First-principles data

At the PBEsol on HSE06 geometries level, a Ga dopant on an Al site complexed with a S dopant on a N site in AlN (charge 0, spin 1/2, about Cs symmetry, nucleus: N with 3 Al at 1.86 to 1.88 Å and 1 Ga at 1.97 Å, 1.97 Å from the atom with the most spin) shows an isotropic ¹⁴N hfcc of 41.4 MHz, a ¹⁴N anisotropic hyperfine constant b (A∥ = a + 2b) of 2.37 MHz, a C_Q(¹⁴N) of 1.11 MHz and a N↑ − N↓ in the atom's Voronoi cell of 0.062 electrons.

At the r2SCAN on HSE06 geometries level, a Co dopant on a Si site in sinoite (Si2N2O) (charge 0, spin 5/2, about C1 symmetry, nucleus: N with 2 Si at 1.70 to 1.71 Å and 1 Co at 1.83 Å, 1.83 Å from the atom with the most spin) (remark: in a test radical the isotropic part was over 25% off the all-electron value) shows an isotropic ¹⁴N hfcc of 10.5 MHz and a ¹⁴N anisotropic hyperfine constant b (A∥ = a + 2b) of -1.90 MHz.